B3LYP-D4/C-PCM gives Int2 (Hf(OH)$_{3}$-OHf(OH)$_{3}$ + H$_{2}$SO$_{4}$, Hf–O cleavage, HfO$_{2}$ cluster model, aq.) (3 further explicit waters, etchant at 1 mol/L, its parts already together, a path on which the metal first binds the new group; at this point: with the bond whole and a new group other than water on the metal) a Hf–O(leaving group) distance of 2.351 angstrom.

B3LYP-D4/C-PCM gives the second intermediate in the aqueous cleavage of the Hf-O bond of Hf(OH)3-OHf(OH)3 (a cluster model of HfO2) by H2O2 (keeping its O-O bond) (3 further explicit waters, etchant at 1 mol/L, a path on which the metal first binds the new group; at this point: with the bond whole and a new group other than water on the metal) a Hf–O(leaving group) distance of 2.170 angstrom.

ωB97X-D3(BJ) predicts that the gas-phase reaction HfCp2Cl2 + C6H5OH → Hf(OC6H5)Cp2Cl + HCl (second reactant: a molecular model of a phenolic hydroxyl; surface modeled: an oxidised carbon mask, or a resist) has a new Hf–O bond length in the first product of 1.98 angstrom, a Mayer's bond order for the new hafnium-oxygen bond in the first-listed product of 0.95, a Hirshfeld charge of Hf in the first product of 0.57 e, a distance between the newly bonded H and Cl atoms in the second product of 1.28 angstrom and a Mayer bond order between the newly bonded H and Cl atoms in the second product of 0.99.

ωB97X-D3(BJ) predicts that the gas-phase reaction HfI4 + Si(OH)(OSiH3)3 → Hf(OSi(OSiH3)3)I3 + HI (second reactant: a molecular model of a lone silanol; surface modeled: silica) has a new Hf–O bond length in the first product of 1.90 angstrom, a Mayer's bond order for the new hafnium-oxygen bond in the first-listed product of 1.13, a Hirshfeld charge of Hf in the first product of 0.54 e, a distance between the newly bonded H and I atoms in the second product of 1.61 angstrom and a Mayer bond order between the newly bonded H and I atoms in the second product of 0.99.

B3LYP-D4/C-PCM gives aqueous Hf(OH)2F-OHf(OH)3 (before any attack on the bond shown by the dash) a Hf–O(leaving group) distance of 1.962 angstrom.

ωB97X-D3(BJ) predicts that the gas-phase reaction Hf(CH3O)3Cp + HOSiH2OSiH2OH → Hf(OSiH2OSiH2OH)(CH3O)2Cp + CH3OH (second reactant: a molecular model of a pair of neighbouring silanols; surface modeled: silica) (remark: the new group bends back onto the metal, which a surface may not allow) has a new Hf–O bond length in the first product of 2.00 angstrom, a Mayer's bond order for the new hafnium-oxygen bond in the first-listed product of 0.86 and a Hirshfeld charge of Hf in the first product of 0.72 e.

B3LYP-D4/C-PCM predicts that the first transition state in the aqueous cleavage of the Hf-O bond of Hf(OH)3-OHf(OH)3 (a cluster model of HfO2) by H2SO4 (3 further explicit waters, etchant at 1 mol/L, its parts already together, a path on which the metal first binds the new group; at this point: Hf-O forms) has a Hf–O(leaving group) distance of 2.131 angstrom, an imaginary frequency (absolute value) of 64 1/cm, a length of the partially formed Hf-O bond of 3.283 angstrom and a bond angle between the attacking and departing groups of 67 °.

PBE0-D3(BJ) predicts that gaseous Hf(OH)2 has a distance from the central Hf to the ligand O atom of 1.893 angstrom, a central Hf atomic charge from intrinsic atomic orbitals of 0.72 e and a Bader charge of the central Hf atom of 1.40 e.

B3LYP-D4/C-PCM gives the third intermediate in the aqueous cleavage of the Hf-O bond of Hf(OH)3-OHf(OH)3 (a cluster model of HfO2) by H2O2 (keeping its O-O bond) (3 further explicit waters, etchant at 1 mol/L, a path on which the metal first binds the new group; at this point: with the bond whole and a new group other than water on the metal) a Hf–O(leaving group) distance of 2.185 angstrom.

ωB97X-D3(BJ) predicts that gaseous Hf(OMe)2⁻ (doublet, anion of: dimethoxohafnium) has a distance from central Hf to ligand O of 1.980 angstrom and a θ(O–Hf–O) of 180 °.

B3LYP-D4/C-PCM predicts that the first reaction intermediate formed when the HF$_{2}$⁻ ion cleaves the Hf-O bond of Hf(OH)$_{3}$-OHf(OH)$_{3}$ (a model cluster for HfO$_{2}$) in aqueous solution (1 further explicit water, etchant at 1 mol/L, a path on which the metal first binds the new group; at this point: with the bond whole and a new group other than water on the metal) has a Hf–O(leaving group) distance of 1.961 angstrom, a new Hf–F bond length of 2.008 angstrom and an angle subtended at the central atom by the added group and the leaving group of 118 °.

ωB97X-D3(BJ) gives the gas-phase reaction HfCp2Cl2 + HOSiH2OSiH2OH → Hf(OSiH2OSiH2OH)CpCl2 + CpH (second reactant: a molecular model of a pair of neighbouring silanols; surface modeled: silica) a new Hf–O bond length in the first product of 1.93 angstrom, a Mayer's bond order for the new hafnium-oxygen bond in the first-listed product of 1.03, a Hirshfeld charge of Hf in the first product of 0.64 e, a distance between the newly bonded H and C atoms in the second product of 1.11 angstrom and a Mayer bond order between the newly bonded H and C atoms in the second product of 0.92.

ωB97X-D3(BJ) predicts that the transition state of the gas-phase reaction Hf(CH3O)3Cp + SiF(OH)(OSiH3)2 → Hf(OSiF(OSiH3)2)(CH3O)2Cp + CH3OH (singlet path; second reactant: a molecular model of a silanol beside a fluoride; surface modeled: silica) has a length of the Hf-O bond being cleaved of 2.13 angstrom, a Hf–O Mayer BO (bond being broken) of 0.65, a length of the H-O bond being cleaved of 1.14 angstrom, a H–O Mayer BO (bond being broken) of 0.52, a r_Hf–O (forming bond) of 2.26 angstrom and a Mayer bond order of the forming Hf-O bond of 0.47.

ωB97X-D3(BJ) gives the reactant complex of the gas-phase reaction Hf(CH3O)3Cp + Si(OH)(NH2)3 → Hf(OSi(NH2)3)(CH3O)2Cp + CH3OH (singlet; second reactant: a molecular model of a silanol on nitride; surface modeled: silicon nitride) a Hf–O separation for the bond that undergoes scission in the reaction of 2.05 angstrom, a MBO of the Hf–O bond that breaks in the reaction of 0.77, a H–O separation for the bond that undergoes scission in the reaction of 0.99 angstrom, a MBO of the H–O bond that breaks in the reaction of 0.85, a separation of the hafnium and oxygen atoms between which the reaction forms a bond of 3.82 angstrom and a hafnium-oxygen bond order from Mayer analysis for the bond that the reaction forms of 0.03.

ωB97X-D3(BJ) predicts that gaseous Hf(O)H⁺ (triplet, rearranged, cation of: hydridooxohafnium) has a Hf–O interatomic distance of 1.831 angstrom, a Hf–H interatomic distance of 2.792 angstrom and a θ_H-Hf-O of 0 °.

ωB97X-D3(BJ) gives the gas-phase reaction Hf(CH3O)3Cp + Si(O)(OSiH3)2 → Hf(OSi(OCH3)(OSiH3)2)(CH3O)2Cp (second reactant: a molecular model of a silanone, which is an Si=O; surface modeled: silica) a distance in the product between the formerly bonded Hf and O atoms of 4.05 angstrom, a Mayer's bond order for the ruptured hafnium-oxygen bond in the reaction product of 0.00, a new Hf–O bond length in the product of 1.99 angstrom, a MBO(Hf–O) for the new bond in the product of 0.86, a new Si–O bond length in the product of 1.63 angstrom and a MBO(Si–O) for the new bond in the product of 1.23.

ωB97X-D3(BJ) predicts that an intermediate of the gas-phase reaction Hf(CH3O)3Cp + cyclo[OSiH2OSiH2] → Hf(OSiH2OSiH2OCH3)(CH3O)2Cp (singlet, with both the old and the new bonds; second reactant: a molecular model of a siloxane ring of two Si; surface modeled: silica) has a Hf–O separation for the bond that undergoes scission in the reaction of 2.16 angstrom, a MBO of the Hf–O bond that breaks in the reaction of 0.46, a Si–O separation for the bond that undergoes scission in the reaction of 1.79 angstrom, a MBO of the Si–O bond that breaks in the reaction of 0.75, a separation of the hafnium and oxygen atoms between which the reaction forms a bond of 2.21 angstrom and a hafnium-oxygen bond order from Mayer analysis for the bond that the reaction forms of 0.38.

B3LYP-D4/C-PCM gives the second intermediate in the aqueous cleavage of the Hf-O bond of Hf(OH)3-OSi(OH)3 (a cluster model of a silicate of Hf) by HF2⁻ (3 further explicit waters, etchant at 1 mol/L, a path on which the metal first binds the new group; at this point: with the bond whole and a new group other than water on the metal) a Hf–O(leaving group) distance of 2.046 angstrom.

ωB97X-D3(BJ) gives gaseous HfOI2⁻ (doublet, anion of: diiodooxohafnium) a Hf–O interatomic distance of 1.770 angstrom, a distance from central Hf to ligand I of 2.784 angstrom, a θ(I–Hf–I) of 131 ° and a θ_I-Hf-O of 115 °.

B3LYP-D4/C-PCM gives the second transition state in the aqueous cleavage of the Hf-O bond of HfF3-OSi(OH)3 (a cluster model of a silicate of Hf) by HF (3 further explicit waters, etchant at 1 mol/L, a path on which the metal first binds the new group; at this point: H transfer) a Hf–O(leaving group) distance of 2.061 angstrom and an imaginary frequency (absolute value) of 52 1/cm.

ωB97X-D3(BJ) predicts that the gas-phase reaction Hf(CH3CH(CH3)O)4 + SiH3OH → Hf(CH3CH(CH3)O)3(OSiH3) + CH3CH(CH3)OH (second reactant: a molecular model of a lone silanol, in its smallest model; surface modeled: silica) has a Hf–O bond distance (reacting bond, first reactant) of 1.94 angstrom, a Mayer bond index for the Hf-O bond that reacts in the first reactant of 1.00, a Hf partial charge in the first reactant (Hirshfeld scheme) of 0.82 e, a H–O interatomic distance for the bond undergoing reaction in the second reactant of 0.96 angstrom and a Mayer bond order (MBO) of the reactive H–O bond in the second reactant of 0.94.

B3LYP-D4/C-PCM gives aqueous HfF3-OSi(OH)3 (before any attack on the bond shown by the dash) a Hf–O(leaving group) distance of 1.948 angstrom.

ωB97X-D3(BJ) predicts that gaseous Hf(OtBu)4⁻ (doublet, anion of: tetrakis(tert-butoxo)hafnium) (remark: the ion is at best metastable) has a distance from central Hf to ligand O of 2.026 angstrom, a smallest O–Hf–O bond angle of 90 ° and a ∠(O–Hf–O)_max of 174 °.

ωB97X-D3(BJ) gives the product complex of the gas-phase reaction Hf(CH3O)3Cp + HOSiH2OSiH2OH → Hf(OSiH2OSiH2OH)(CH3O)3 + CpH (singlet; path: direct proton transfer from the second OH; second reactant: a molecular model of a pair of neighbouring silanols; surface modeled: silica) a separation of the hafnium and oxygen atoms between which the reaction forms a bond of 2.00 angstrom, a hafnium-oxygen bond order from Mayer analysis for the bond that the reaction forms of 0.84, a separation of the hydrogen and carbon atoms between which the reaction forms a bond of 1.10 angstrom, a hydrogen-carbon bond order from Mayer analysis for the bond that the reaction forms of 0.91, a separation of the hydrogen and oxygen atoms between which the reaction forms a bond of 0.98 angstrom and a hydrogen-oxygen bond order from Mayer analysis for the bond that the reaction forms of 0.85.